{"compound": "clean monoclinic ZrO2(-111) surface", "system": "C atom (bonded to 3 H and Ga, and to Zr of the surface) of intact adsorbed GaMe3, adsorbed at an areal density of 0.75/nm²", "method": "r2SCAN ΔSCF on r2SCAN+rVV10 geometries", "remark": "its lab check passed, but had no case like this", "E_B(C 1s) (adsorbate-free surface E_vac = 0, calibrated to one experimental line) [eV]": 288.54}
{"compound": "amorphous In-Ga-Zn oxide (In:Ga:Zn = 3:1:1)", "system": "O atom (neighbours In at 2.12 Å (which has 4 O), In at 2.13 Å (4 O), In at 2.28 Å (6 O), In at 2.40 Å (6 O); 2.31 Å from the defect) at an O vacancy (charge +2; the missing O was bonded to 2 In and 2 Zn; nearest metals Zn at 2.1 Å, In at 2.2 Å, In at 2.4 Å, Zn at 3.1 Å and In at 3.8 Å)", "method": "r2SCAN with half a core hole", "remark": "such values missed their lab check; a learned potential made the glass", "change in oxygen K-edge X-ray absorption onset energy from that of the same atom without the defect [eV]": -0.71, "O K-edge absorption centroid shift relative to the same atom without the defect [eV]": -0.48}
{"compound": "transition state of the gas-phase silylation Rh(Me-amd)(CO)2 + Si2H6 → Rh(SiH3)(CO)2 + SiH3N(C(CH3)(NCH3))(CH3)", "system": "singlet path, step 1 of 2; Me-amd: N,N'-dimethylacetamidinate", "method": "ωB97X-D3(BJ)", "Rh–N separation for the bond that undergoes scission in the reaction [Å]": 2.06, "Mayer bond order of the Rh–N bond broken in the reaction": 0.90, "scissile Si–Si bond distance [Å]": 2.42, "MBO(Si–Si), bond broken by the reaction": 0.77, "d(Rh–Si) for the bond formed by the reaction [Å]": 2.60, "Mayer bond index of the Rh-Si bond that the reaction creates": 0.38}
{"compound": "bare Co(0001) surface", "system": "S atom (bonded to 3 Co of the surface) of reacted COS (split into CO (on Co) and S (on Co)), adsorbed at an areal density of 1.19/nm²", "method": "PBEsol ΔSCF on r2SCAN+rVV10 geometries", "remark": "its lab check passed, but had no case like this; other products may be lower", "S 2p3/2 core-level binding energy (CLBE, Fermi-level reference, aligned to one measured peak) [eV]": 161.14}
{"compound": "hydroxylated anatase TiO2(001), with 4.7 terminal OH per nm²", "system": "N atom (in C11H24HfN3; bonded to H, 2 C and Hf) of reacted HfCp(NMe2)3 (turned into C11H24HfN3 (with H from the slab, on O)), coverage 0.78 per nm²", "method": "PBEsol ΔSCF on r2SCAN+rVV10 geometries", "remark": "not checked against measurements; the real surface's full reconstruction is left out; other products may be lower", "core-level N 1s binding-energy shift relative to N bonded to 2 C and Hf in gaseous HfCp(NMe2)3, a mean over 3 such atoms [eV]": 2.02}
{"compound": "amorphous In-Ga-Zn-O (In:Ga:Zn = 1:3:6)", "system": "O atom (bonded to 4 Zn at 1.93 to 2.04 Å) (the higher in coupling of 2 such), defect-free, melt-quenched sample 6", "method": "r²SCAN", "remark": "such values missed their lab check; a learned potential made the glass", "oxygen-17 quadrupolar coupling C_Q [MHz]": 2.02, "EFG asymmetry parameter η": 0.87}
{"compound": "surface obtained by adding 20.2 Cl atoms per nm² to bare Mo(100)", "system": "recoil ejection of Cl from the surface, one trajectory with 5.484 eV imparted along the outward normal to Cl lying 2.27 Å below the uppermost atom and held to the surface by 1 Cl-Mo bond, 0.79 nm² surface cell at 0 K", "method": "r2SCAN molecular dynamics", "atomic-sphere magnetic moment of the Cl at t = 80.87 fs [μB]": 0.14, "atomic-sphere magnetic moment of the Cl at t = 96.6 fs [μB]": 0.21, "atomic-sphere magnetic moment of the Cl at t = 113.69 fs [μB]": 0.27, "atomic-sphere magnetic moment of the Cl at t = 132.02 fs [μB]": 0.34, "atomic-sphere magnetic moment of the Cl at t = 151.3 fs [μB]": 0.39}
{"compound": "zinc-blende GaAs", "space_group": "F-43m", "system": "Ta on Ga's site, net spin 0 μB at charge +2 and 1 μB at charge +1", "method": "DD-r2SCAN", "(+2/+1) level relative to the valence band maximum [eV]": 0.16, "(+2/+1) level's depth below the conduction band minimum [eV]": 1.19}
{"compound": "aqueous [WO2(H3SiO4)2(OH)(H2O)]⁻", "system": "octahedral, singlet, ligand bound by 2 O, protonated at O ×6; ligand, in any protonation state: silicate", "method": "ωB97M-V/SMD//B3LYP-D4 with 12 explicit outer waters", "total IAO charge on the outer water molecules [e]": -0.11}
{"compound": "α-cristobalite SiO2(101) with 4.9 Q³ silanols/nm²", "system": "N atom (in a molecule with no bond to the surface; bonded to H, N and C; accepting an H bond from O, donating an H bond to O) of intact adsorbed MeNHNH2, adsorbed at an areal density of 0.61/nm²", "method": "r2SCAN ΔSCF on r2SCAN+rVV10 geometries", "remark": "not checked against measurements", "core-level N 1s binding-energy shift (relative to N bonded to H, N and C in gaseous MeNHNH2) [eV]": 0.58, "initial-state part of the N 1s shift (relative to N bonded to H, N and C in gaseous MeNHNH2) [eV]": 1.64, "final-state (screening) part of the N 1s shift (relative to N bonded to H, N and C in gaseous MeNHNH2) [eV]": -1.06}
{"compound": "amorphous HfO2 with 6.7 OH per nm²", "system": "surface Hf atom (bonded to 6 O, and to N of the adsorbate; 1.5 Å below the adsorbate-free surface's top heavy atom) beside the adsorbed product of the step O-H* + Ta(NMe2)5 → O-Ta(NMe2)4* + HNMe2, coverage 0.84 per nm²", "method": "PBEsol ΔSCF on r2SCAN+rVV10 geometries", "remark": "its lab check passed, but had no case like this; one small patch, and a learned potential made the glass; its calibration, in a metal, may not carry over; the product may have lower forms; less sure for a transition metal in a compound", "E_B(Hf 4f7/2) (adsorbate-free surface E_vac = 0, calibrated to one experimental line) [eV]": 20.62}
{"compound": "O vacancy near the amorphous ZrO2/amorphous Al2O3 interface", "system": "0.6 Å into the amorphous ZrO2 from interface 1, total charge 0, reaction: the O vacancy + H2 → 2 H on its cations", "method": "RPBE + transition-state theory with a kT/h prefactor", "remark": "one path at one site in one model; the H2 is bound to the site; an end point may not be fully relaxed; more than one step, with one saddle converged; not checked against measurements", "log10(k_rev/s⁻¹) with zero-point energy correction at 125 °C": 0.7, "log10(k_rev/s⁻¹) with zero-point energy correction at 400 °C": 5.9}
{"compound": "amorphous In-Ga oxide (In:Ga = 2:1)", "system": "In atom (bonded to 5 O; 3.80 Å from the defect) at interstitial H (charge -1; as H on metal; nearest metals In at 1.8 Å, In at 1.8 Å, Ga at 3.0 Å, Ga at 3.1 Å and In at 3.3 Å)", "method": "r²SCAN", "remark": "not checked against measurements; a learned potential made the glass; usually not the lowest form at this charge; without the cell's charged background, about 0.2 eV higher per unit of positive charge; with the core hole its sign may differ", "initial-state In 1s core-level binding energy shift relative to the In average in the defect-free film [eV]": 0.23, "In 1s binding energy shift in the initial-state approximation, relative to the same atom without the defect [eV]": -0.09}
{"compound": "bixbyite In2O3 exposing an adsorbate-free (111) plane", "system": "F atom (bonded to 3 In of the surface) of reacted F2 (split into 2 × F (on In)), adsorbed at an areal density of 0.56/nm²", "method": "r2SCAN ΔSCF on r2SCAN+rVV10 geometries", "remark": "its lab check passed, but had no case like this; other products may be lower", "E_B(F 1s) (adsorbate-free surface E_vac = 0, calibrated to one experimental line) [eV]": 690.53}
{"compound": "SnO2 with an amorphous structure", "system": "reaction Sn-O + CH3OH → Sn-OCH3 + H-O of one molecule with one Sn-O bond, lowest obtained in a survey of bonds of the same type", "method": "rev-vdW-DF2 on r2SCAN+rVV10 geometries", "remark": "the same calculation in r2SCAN+rVV10 missed its lab check on reaction energies; a learned potential made the glass; the search is unsure in glasses with a metal", "energy of reaction from the separated gas molecule and glass, negative when energetically favored [eV]": 0.65}
{"compound": "beta-gallium oxide", "system": "Zn incorporated on the Ga sublattice paired with Zn incorporated on the Ga sublattice, spin-1/2 complex with charge -1 and roughly Cs symmetry, on one Ga site with 4 bonds to O averaging 1.84 Å and another with 4 averaging 1.84 Å", "method": "r2SCAN on HSE06 geometries", "total net spin on gallium atoms [electrons]": -0.01, "total net spin on oxygen atoms [electrons]": 0.99, "total net spin on zinc atoms [electrons]": 0.03}